First-principles data

compound & space group & system & theory & remark & surface formation energy [J/m^2] \\
\hline
rock-salt scandium monophosphide (001) & - & slab thickness = 10.5 Å & rSCAN & doubtful: it includes the strain energy of another functional's geometry & 0.79 \\
Al$_2$CoCu (110) & P4/mmm & slab thickness = 6.1 Å & DFT (PBE) & - & 1.56 \\
cubic tripotassium antimonide (110) & - & slab thickness = 17.4 Å & optB88-vdW & doubtful: it includes the strain energy of another functional's geometry & 0.41 \\
AgCuSn (001) & I4/mmm & slab thickness = 6.4 Å & DFT (PBE) & - & 0.39 \\